First-principles data

Ir (Fm-3m), randomly placed Nb atoms on Ir sites, 12.0 per 100 lattice sites, atoms at rest, averaged over directions by r2SCAN + Kubo-Greenwood on PBEsol geometries (remark: spin-orbit coupling, which is left out, would probably raise it) -> residual resistivity ρ_0 35.0 μΩ-cm, residual electrical resistivity normalized by defect concentration 2.9 μΩ cm per % of sites
W (tungsten) (Im-3m), randomly distributed substitutional Ni on W sites, mean over directions with stationary atoms, 12.0 defects for every 100 sites of the host lattice by r2SCAN + Kubo-Greenwood on PBEsol geometries -> residual resistivity ρ_0 62.3 μΩ-cm, residual electrical resistivity normalized by defect concentration 5.2 μΩ cm per % of sites